Calculated properties

Formula & Symmetry & System & Method & Remark & Result \\
\hline
Al3 Co1 Sc3 Sn2 & P31m & neutral C interstitial (C$_\text{i}$), 27-atom cell & DFT (LDA) & - & DOS within ~0.4 eV of E$_{F}$ 0.459 states/eV per atom \\
BaRa3Te4 & Pm-3m & - & DFT (PBEsol) & - & average volume per atom 44.7 Å^3/atom \\
neodymium tribromide & Cmcm & - & mTASK & - & net magnetization 0.75 Bohr magnetons per atom \\
Au & Fm-3m & Ca substituting for Au, 6.25% Ca & DFT (PBEsol) & - & DOS within ~0.4 eV of E$_{F}$ 0.301 states/eV per atom \\
Al1 Co2 Ir2 Mg1 Ti2 & P$\bar{4}$m2 & Cd at the Al position (Cd$_\text{Al}$), 1 in 4 & DFT (r2SCAN) & - & substitution energy 2.60 eV \\
rutile vanadium(IV) oxide & P4$_{2}$/mnm & Br at the O position (Br$_\text{O}$), 1 in 16 & BEEF-vdW & - & DOS within ~0.4 eV of E$_{F}$ 0.416 states/eV per atom; spin polarization near the Fermi level 87.80 %; net magnetic moment of the simulation cell (spin only) 8.998 Bohr magnetons; largest single-site spin moment (m$_{max}$) 1.333 Bohr magnetons \\
Ge1 Si3 & Pm & P at the Ge position (P$_\text{Ge}$) (next to 4 Si), 1 in 8 & DFT (LDA) & doubtful: it includes the strain energy of another functional's geometry & substitution energy 0.05 eV \\
As2 Ga3 In1 N2 & R3m & (11$\bar{2}$0) facet, 5.4 Å film & hybrid DFT (HSE06) & - & VBM depth below vacuum 5.31 eV \\
Au6 Hf2 Ru1 & C2/m & (100) facet, 12.0 Å film & DFT (r2SCAN) & - & work function φ 4.39 eV \\
Ta1 W6 & I4/mmm & (100) facet, 4.8 Å film & EAM (force field) & - & surface energy γ 2.88 J/m2 \\
Co2 Cu3 Hf3 & P31m & Ir at the Co position (Ir$_\text{Co}$), 1 in 6 & DFT (PBEsol) & - & DOS within ~0.4 eV of E$_{F}$ 0.757 states/eV per atom \\
Nb4 Ru1 Ta5 & P4/mmm & - & DFT (PBEsol) & - & average volume per atom 17.1 Å^3/atom \\
Al1 As3 Ga2 & P31m & - & AK13 & - & calculated max. energy gap near E$_{F}$ 1.602 eV; calculated energy separation between the highest filled and lowest empty states 1.602 eV \\
Ir5 Sr1 Zn7 & C2 & neutral vacant Ir site (Va$_\text{Ir}$) (next to 4 Ir and 6 Zn), 26-atom cell, from the pure elements & hybrid DFT (HSE06) & doubtful: it includes the strain energy of another functional's geometry & defect formation enthalpy ΔH$_{f}$ 1.37 eV \\
Fe3 Ni1 Pd4 & C2/m & Ru at the Fe position (Ru$_\text{Fe}$) (next to 4 Fe and 8 Pd), 1 in 12 & hybrid DFT (HSE06) & doubtful: the cell isn't fully relaxed & DOS within ~0.4 eV of E$_{F}$ 0.317 states/eV per atom; spin polarization near the Fermi level -38.30 %; net magnetic moment of the simulation cell (spin only) 48.19 Bohr magnetons; largest single-site spin moment (m$_{max}$) 3.621 Bohr magnetons \\
Al3 In3 N1 P5 & P3m1 & Fe at the Al position (Fe$_\text{Al}$) (site 1 of 3), 1 in 9 & optB88-vdW & doubtful: the moment doesn't fit the electron count, so bands are partly filled on this k-mesh & net magnetic moment of the simulation cell (spin only) 4.75 Bohr magnetons; largest single-site spin moment (m$_{max}$) 3.361 Bohr magnetons \\